PdHg2 (space group Fm-3m) / r²SCAN / density 12.69 g/cm³ / cohesive energy 1.75 eV/atom / states at Fermi level 0.307 per eV per atom
TlInCl2 (space group C2/m) / vdW-DF-cx / density 5.63 g/cm³